First-principles data

[ωB97M-V/SMD//B3LYP-D4] the second intermediate in the aqueous cleavage of the Ti-O bond of Ti(OSiH3)2(OH)-OSiH3 (a cluster model of a silicate of Ti) by HF with H3O⁺, 3 further explicit waters, etchant at 1 mol/L, its parts already together, a path on which the metal first binds the new group; at this point: with the bond whole and a new group other than water on the metal: WBI of the Ti–O bond to the leaving group = 0.34, IAO partial charge of the central Ti = 1.53 e, leaving-oxygen IAO charge = -0.84 e, Ti-F Wiberg bond order (new bond) = 0.79